{"compound": "alpha-Si3N4", "space_group": "P31c", "system": "S on the N site (S_N), substitutional on Wyckoff letter c (multiplicity 6), silicon coordination number 3, mean neighbour distance 1.73 Å", "method": "DD-RSH-CAM", "distance between S and its nearest neighbor Si in the -4 charge state [angstrom]": 2.33, "displacement of S from the lattice site in charge state -4 [angstrom]": 2.11}
{"compound": "3C-SiC", "system": "S on the C site (S_C)", "method": "DFT-HSE06", "distance between S and its nearest neighbor Si in the +1 charge state [angstrom]": 2.19, "displacement of S from the lattice site in charge state +1 [angstrom]": 0.01}